Hf3Fe4Sn (space group R-3m) by MACE-MPA-0 (machine-learned potential) => G_VRH 83.38 GPa, Young's modulus (Voigt–Reuss–Hill average) 209.3 GPa, elastic modulus C11 259.3 GPa, elastic modulus C12 92.47 GPa, elastic modulus C13 82.33 GPa, elastic modulus C33 251.4 GPa
Sc2Pd4ZnIn (space group R-3m) by PBEsol => atomic volume 16.3 Å3/atom